Simulation summary

With DD-PBE0 on HSE06 geometries, we obtain for Fe on Ga's site next to a vacancy of N in wurtzite GaN [P63mc] (charge +3, spin 5/2, about C3v symmetry, nucleus: Ga with 4 N at 1.91 to 2.00 Å and 1 Fe at 2.71 Å, 2.71 Å from the atom with the most spin, mean of 3 alike) (remark: the isotropic part lacks core polarization) a Fermi contact term for ⁶⁹Ga of 2.66 MHz and a ⁶⁹Ga anisotropic hyperfine parameter b (A∥ = a + 2b) of 1.02 MHz.